First-principles data

tetragonal CuLaO4Sr in I4mm
functional: DFT (r2SCAN)
electronic DOS in a window of about ±0.2 eV centered on the Fermi energy: 0.262 states/eV per atom

L11 CuNi, -2% (0001) biaxial strain
functional: DFT (PBEsol)
remark: doubtful
electronic DOS in a window of about ±0.2 eV centered on the Fermi energy: 0.786 states/eV per atom
ΔE vs. the undeformed cell: 12.07 meV/atom

tetragonal Co2HfSi2 in I4/mmm, at a pressure of 16 GPa
functional: DFT (PBEsol)
electronic DOS in a window of about ±0.2 eV centered on the Fermi energy: 0.434 states/eV per atom

tetragonal Al2AsCTl in P4mm
functional: DFT (PBEsol)
remark: doubtful
electronic DOS in a window of about ±0.2 eV centered on the Fermi energy: 0.107 states/eV per atom

cubic CaPd2 in Fd-3m, with the lattice vectors of BaPd2
functional: DFT (r2SCAN)
electronic DOS in a window of about ±0.2 eV centered on the Fermi energy: 0.494 states/eV per atom

rhombohedral AgCo2Cu2 in R-3m, +2.4% (0001) biaxial strain
functional: DFT (r2SCAN)
electronic DOS in a window of about ±0.2 eV centered on the Fermi energy: 0.548 states/eV per atom
near-E_F spin polarization: -51.59 %
maximum atom-resolved spin moment: 1.918 μB
ΔE vs. the undeformed cell: 13.71 meV/atom
average in-plane normal stress (+ tensile, − compressive): 6.886 GPa

Zr2CN in R-3m
functional: DFT (r2SCAN)
electronic DOS in a window of about ±0.2 eV centered on the Fermi energy: 0.240 states/eV per atom
Fermi velocity averaged over the Fermi surface: 8.523 10⁵ m/s

tetragonal Al4CuRu in P4/mmm, +1% (001) biaxial strain
functional: DFT (PBEsol)
electronic DOS in a window of about ±0.2 eV centered on the Fermi energy: 0.347 states/eV per atom
ΔE vs. the undeformed cell: 2.172 meV/atom
average in-plane normal stress (+ tensile, − compressive): 2.070 GPa

monoclinic PdSi4TiZr2 in Pm, uniaxial [001] strain of +1.5%
functional: SCAN
electronic DOS in a window of about ±0.2 eV centered on the Fermi energy: 0.374 states/eV per atom

orthorhombic GeSiTaTi in Pmm2, -1.6% (010) biaxial strain
functional: DFT (PBEsol)
electronic DOS in a window of about ±0.2 eV centered on the Fermi energy: 0.476 states/eV per atom
ΔE vs. the undeformed cell: 5.004 meV/atom
average in-plane normal stress (+ tensile, − compressive): -3.344 GPa

fcc scandium(II) hydride
functional: DFT (PBE)
electronic DOS in a window of about ±0.2 eV centered on the Fermi energy: 0.241 states/eV per atom
Fermi velocity averaged over the Fermi surface: 5.495 10⁵ m/s

SiGe in P63/mmc
functional: AM05
electronic DOS in a window of about ±0.2 eV centered on the Fermi energy: 0.360 states/eV per atom

rhombohedral As2MgSn in R3m, uniaxial [0001] strain of -3%
functional: DFT (PBE)
remark: doubtful
electronic DOS in a window of about ±0.2 eV centered on the Fermi energy: 0.057 states/eV per atom

V3RuCo2Si3 in Imm2, -2.4% biaxial strain in the (001) plane
functional: PW91
electronic DOS in a window of about ±0.2 eV centered on the Fermi energy: 0.460 states/eV per atom

monoclinic CoGePtSi in P21, uniaxial [100] strain of +2.4%
functional: DFT (PBE)
electronic DOS in a window of about ±0.2 eV centered on the Fermi energy: 0.550 states/eV per atom
ΔE vs. the undeformed cell: 1.371 meV/atom
axial stress under uniaxial loading (tensile positive): 1.047 GPa

tetragonal GeVW in I4mm
functional: PW91
electronic DOS in a window of about ±0.2 eV centered on the Fermi energy: 0.961 states/eV per atom
Fermi velocity averaged over the Fermi surface: 3.267 10⁵ m/s

monoclinic GeNiPtSi in Pm, +2% (010) biaxial strain
functional: DFT (r2SCAN)
electronic DOS in a window of about ±0.2 eV centered on the Fermi energy: 0.364 states/eV per atom

hexagonal CuRuZn4 in P6/mmm
functional: PW91
electronic DOS in a window of about ±0.2 eV centered on the Fermi energy: 0.426 states/eV per atom

ZrTaSi2 in Pmmm
functional: DFT (PBEsol)
electronic DOS in a window of about ±0.2 eV centered on the Fermi energy: 0.536 states/eV per atom
Fermi velocity averaged over the Fermi surface: 5.675 10⁵ m/s

HfTaCSi in R3m, at 10 GPa
functional: DFT (PBEsol)
electronic DOS in a window of about ±0.2 eV centered on the Fermi energy: 0.544 states/eV per atom
Fermi velocity averaged over the Fermi surface: 4.649 10⁵ m/s

MgGeSi2P4 in I-4
functional: DFT (PBE)
electronic DOS in a window of about ±0.2 eV centered on the Fermi energy: 0.200 states/eV per atom

ZrN in P63/mmc, +0.75% uniaxial strain along [11-20]
functional: AM05
electronic DOS in a window of about ±0.2 eV centered on the Fermi energy: 0.255 states/eV per atom

tetragonal CdS2Sn in P4mm
functional: DFT-LDA
remark: doubtful
electronic DOS in a window of about ±0.2 eV centered on the Fermi energy: 0.207 states/eV per atom

orthorhombic MoNW in Imma
functional: DFT (PBEsol)
electronic DOS in a window of about ±0.2 eV centered on the Fermi energy: 0.499 states/eV per atom

NbW6 in Fmmm, +1% uniaxial strain along [001], other dimensions held
functional: DFT (PBE)
electronic DOS in a window of about ±0.2 eV centered on the Fermi energy: 0.418 states/eV per atom
ΔE vs. the undeformed cell: 2.188 meV/atom
axial stress under uniaxial loading (tensile positive): 4.429 GPa

Hg2PbP2 in P-4m2, at 6 GPa
functional: LAK
electronic DOS in a window of about ±0.2 eV centered on the Fermi energy: 0.380 states/eV per atom

tetragonal O6Pb2SnTa in P4/mmm
functional: LAK
electronic DOS in a window of about ±0.2 eV centered on the Fermi energy: 0.381 states/eV per atom

monoclinic ordered Ge0.5Si0.5P in Cm, +4.5% biaxial (010) strain at constant perpendicular cell length
functional: WC
electronic DOS in a window of about ±0.2 eV centered on the Fermi energy: 0.212 states/eV per atom
Fermi velocity averaged over the Fermi surface: 11.89 10⁵ m/s

tetragonal Co2FePd in I4/mmm, +2.4% biaxial (001) strain at constant perpendicular cell length
functional: DFT-LDA
electronic DOS in a window of about ±0.2 eV centered on the Fermi energy: 1.138 states/eV per atom
Fermi velocity averaged over the Fermi surface: 2.888 10⁵ m/s
near-E_F spin polarization: -72.41 %
maximum atom-resolved spin moment: 2.723 μB

cubic FePt in Pm-3m, with the lattice vectors of MnFe
functional: BLYP
electronic DOS in a window of about ±0.2 eV centered on the Fermi energy: 1.270 states/eV per atom
Fermi velocity averaged over the Fermi surface: 3.588 10⁵ m/s
near-E_F spin polarization: -60.79 %
maximum atom-resolved spin moment: 2.637 μB
observed: unstrained FePt (CuAuI type, P4/mmm): ordered moment 2.8 μB (for Fe, 300 K, atomically ordered)

tetragonal CeGa6Pd in P4/mmm, -3% (100) biaxial strain
functional: DFT (PBE)
remark: doubtful: the average over energy may be far from the value at the Fermi level itself, and can even change the other way
electronic DOS in a window of about ±0.2 eV centered on the Fermi energy: 0.928 states/eV per atom

trigonal Ni3SbSi5 in P3m1
functional: DFT (PBEsol)
electronic DOS in a window of about ±0.2 eV centered on the Fermi energy: 0.224 states/eV per atom